First-principles data

## Ba6Ag5In (space group Immm)
r2SCAN meta-GGA results
states at the Fermi level: 0.85 per eV per atom

## Sc4Ir3Zn (space group I4/mmm)
r2SCAN meta-GGA results
states at the Fermi level: 0.39 per eV per atom